formula; symmetry; system; functional; bulk modulus [GPa]; observed
Co-Ni-Fe compound Co₅Ni₃Fe₂; Amm2; -; SevenNet-0 (machine-learned potential); 116; -
ZrTaMo4; Cmmm; -; EAM (force field); 229; -
Y-Ni-Mn-Al compound Y₃Ni₂MnAl₃; P6̄2m; -; SevenNet-0 (machine-learned potential); 77; -
La2MnCo3P4; P-4m2; -; r²SCAN; 143; -
RhAg7; Fm-3m; -; HSE; 104; -
Sr-Y-Ag compound SrY₄Ag₅; P4/mmm; -; PET-OMat-S (machine-learned potential); 54; -
Mg-Ni-Sn compound MgNi₅Sn; P4/mmm; in the MgPd₅Sn lattice; PET-OMat-S (machine-learned potential); 27; -
iron cobalt copper boride Fe₄CoCu₃B₄; Amm2; -; PET-OMat-S (machine-learned potential); 198; -
Ba₅Sb₂OTe; P4/mmm; -; r²SCAN; 35; -
A15 Nb₃Au; -; -; PET-OMat-S (machine-learned potential); 169; -
Zr-Al-Ni compound ZrAlNi₆; P4/mmm; in the ZrCoNi₆ lattice; r²SCAN; 201; -
hafnium zirconium oxide Hf₂ZrO; Cc; -; r²SCAN; 152; -
SrLa2TiO6; R-3; on the lattice of SrLa2SnO6; GGA-PBEsol; 73; -
Mg-Ni compound MgNi₂; Pnma; -; r²SCAN; 128; -
Sc6SnTe4S; C2/m; -; GGA-PBEsol; 71; -
Pd-Cu compound Pd₇Cu; Fm3̄m; -; GFN1-xTB (tight binding); 140; -
Ni-Ag compound NiAg₃; P6₃/mmc; -; SevenNet-l3i5 (machine-learned potential); 124; -
Sc-Ru-Ir-Ga compound Sc₃RuIr₂Ga₃; P6̄2m; -; SevenNet-l3i5 (machine-learned potential); 140; -
cobalt arsenide Co₂As; I4/mmm; -; r²SCAN; 201; -
Zr₂Hf₂S₇Se; Cm; -; MACE-MPA-0 (machine-learned potential); 37; -
Mg3TaAu4; P4/mmm; on the lattice of Mg3HfAu4; HSE; 85; -
lanthanum nickel germanide LaNiGe; P6₃/mmc; -; PET-OMat-S (machine-learned potential); 83; -
fluorite TiO₂; -; -; vdW-DF2; 227; TiO2 (phase not stated): bulk modulus 215 GPa
Ba₂CaSeO₆; Fm3̄m; -; DFT-LDA; 132; -